First-principles data

Formula	System	Method	Smallest interatomic distance between non-bonded adsorbate H and surface C atoms [angstrom]	Largest C-H bond length change, adsorbed minus free molecule [angstrom]	Largest C-O bond length change, adsorbed minus free molecule [angstrom]	Largest O-H bond length change, adsorbed minus free molecule [angstrom]
MeOH adsorbed on a free sheet of graphene	non-dissociative adsorption, θ = 0.77 nm⁻²	r²SCAN+rVV10	2.65	0.009	-0.002	0.001